r²SCAN run on NbC (Fm-3m), B hopping between interstitial positions, at the highest saddle for diffusion in three dimensions, B next to 2 C finished: minimum B-C distance = 1.48 Å, B offset from the nearest ideal C position = 1.59 Å, jump length of B = 1.95 Å